Computed values

Calculations on the third transition state in the aqueous cleavage of the Si-N bond of SiH(NH2)2-NHSiH3 (a cluster model of hydrogen-rich nitride or polysilazane) by water (helped by H3PO4) (3 further explicit waters, etchant at 1 mol/L, associative path; at this point: Si-O forms) with ωB97M-V/SMD//B3LYP-D4 yield a Wiberg bond index (WBI) for the Si-N bond to the departing group of 0.70, an intrinsic atomic orbital (IAO) charge on the Si center of 1.50 e, a leaving-nitrogen IAO charge of -1.17 e and a Wiberg bond index (WBI) for the incipient Si–O bond of 0.14.

With ωB97M-V/SMD//B3LYP-D4, we obtain for the first transition state in the aqueous cleavage of the Si-N bond of Si(NH2)2F-NHSiH3 (a cluster model of silicon nitride) by NH2O⁻ (3 further explicit waters, etchant at 1 mol/L, associative path; at this point: Si-O forms) a Wiberg bond index (WBI) for the Si-N bond to the departing group of 0.78, an intrinsic atomic orbital (IAO) charge on the Si center of 1.82 e, a leaving-nitrogen IAO charge of -1.21 e and a Wiberg bond index (WBI) for the incipient Si–O bond of 0.11.

With ωB97M-V/SMD//B3LYP-D4, we obtain for the second intermediate in the aqueous cleavage of the Si-N bond of Si(NH2)3-N(CH3)SiH3 (a cluster model of SiCN) by F⁻ (3 further explicit waters, etchant at 1 mol/L, associative path; at this point: adduct) a Wiberg bond index (WBI) for the Si-N bond to the departing group of 0.38, an intrinsic atomic orbital (IAO) charge on the Si center of 1.75 e, a leaving-nitrogen IAO charge of -0.81 e and a Si–F Wiberg index for the newly created bond of 0.47.

Calculations on the first intermediate in the aqueous cleavage of the Si-N bond of SiH2(NH2)-NHSiH3 (a cluster model of hydrogen-rich nitride or polysilazane) by HF (3 further explicit waters, etchant at 1 mol/L, associative path; at this point: adduct) with ωB97M-V/SMD//B3LYP-D4 yield a Wiberg bond index (WBI) for the Si-N bond to the departing group of 0.75, an intrinsic atomic orbital (IAO) charge on the Si center of 1.31 e, a leaving-nitrogen IAO charge of -1.17 e and a Si–F Wiberg index for the newly created bond of 0.46.

With ωB97M-V/SMD//B3LYP-D4, we obtain for the second intermediate in the aqueous cleavage of the Si-N bond of Si(SiH3)(NH2)2-NHSiH3 (a cluster model of silicon-rich nitride) by HF with H3O⁺ (3 further explicit waters, etchant at 1 mol/L, its parts already together, associative path; at this point: adduct) a Wiberg bond index (WBI) for the Si-N bond to the departing group of 0.64, an intrinsic atomic orbital (IAO) charge on the Si center of 1.45 e and a leaving-nitrogen IAO charge of -1.16 e.

With ωB97M-V/SMD//B3LYP-D4, we obtain for the sixth transition state in the aqueous cleavage of the Si-N bond of Si(NH2)3-NHSi(CH3)3 (a cluster model of SiCN) by acid hydrolysis with H3O⁺ (3 further explicit waters, etchant at 1 mol/L, associative path; at this point: Si-N breaks) (remark: the vibrations don't confirm a saddle) a Wiberg bond index (WBI) for the Si-N bond to the departing group of 0.04, an intrinsic atomic orbital (IAO) charge on the Si center of 1.82 e and a leaving-nitrogen IAO charge of -1.01 e.

With ωB97M-V/SMD//B3LYP-D4, we obtain for the third intermediate in the aqueous cleavage of the Si-N bond of SiF3-N(SiH3)2 (a cluster model of silicon nitride) by NH2OH (by its O) (3 further explicit waters, etchant at 1 mol/L, associative path; at this point: adduct) a Wiberg bond index (WBI) for the Si-N bond to the departing group of 0.43, an intrinsic atomic orbital (IAO) charge on the Si center of 1.91 e and a leaving-nitrogen IAO charge of -1.08 e.

With ωB97M-V/SMD//B3LYP-D4, we obtain for the first TS on the Si-N cleavage pathway for OH⁻ attack on the silicon nitride model cluster Si(OH)3-NH2 (solvent: water) (4 further explicit waters, etchant at 1 mol/L, associative path; at this point: Si-O forms and H transfer) a Wiberg bond index (WBI) for the Si-N bond to the departing group of 0.75, an intrinsic atomic orbital (IAO) charge on the Si center of 1.86 e, a leaving-nitrogen IAO charge of -1.03 e and a Wiberg bond index (WBI) for the incipient Si–O bond of 0.18.

Calculations on the first intermediate in the aqueous cleavage of the Si-N bond of Si(OH)3-NHCH3 (a cluster model of SiCN) by water (3 further explicit waters, in pure water, associative path; at this point: adduct) with ωB97M-V/SMD//B3LYP-D4 yield a Wiberg bond index (WBI) for the Si-N bond to the departing group of 0.44, an intrinsic atomic orbital (IAO) charge on the Si center of 1.85 e and a leaving-nitrogen IAO charge of -0.62 e.

Calculations on the first transition state in the aqueous cleavage of the Si-N bond of Si(NHSiH3)2F-NHSiH3 (a cluster model of silicon nitride) by F⁻ (3 further explicit waters, etchant at 1 mol/L, associative path; at this point: Si-O forms and H transfer) with ωB97M-V/SMD//B3LYP-D4 yield a Wiberg bond index (WBI) for the Si-N bond to the departing group of 0.77, an intrinsic atomic orbital (IAO) charge on the Si center of 1.81 e, a leaving-nitrogen IAO charge of -1.19 e and a Wiberg bond index (WBI) for the incipient Si–O bond of 0.15.

Calculations on the third transition state in the aqueous cleavage of the Si-N bond of Si(OSiH3)(NH2)2-NHSiH3 (a cluster model of silicon oxynitride) by acid hydrolysis with H3O⁺ (3 further explicit waters, etchant at 1 mol/L, associative path; at this point: 2 H transfers) with ωB97M-V/SMD//B3LYP-D4 yield a Wiberg bond index (WBI) for the Si-N bond to the departing group of 0.78, an intrinsic atomic orbital (IAO) charge on the Si center of 1.77 e and a leaving-nitrogen IAO charge of -1.17 e.

Calculations on the fourth intermediate in the aqueous cleavage of the Si-N bond of Si(NHSiH3)2F-NHSiH3 (a cluster model of silicon nitride) by HF with HCl (3 further explicit waters, etchant at 1 mol/L, its parts already together, associative path; at this point: adduct) with ωB97M-V/SMD//B3LYP-D4 yield a Wiberg bond index (WBI) for the Si-N bond to the departing group of 0.43, an intrinsic atomic orbital (IAO) charge on the Si center of 1.83 e, a leaving-nitrogen IAO charge of -0.92 e and a Si–O Wiberg index for the newly created bond of 0.54.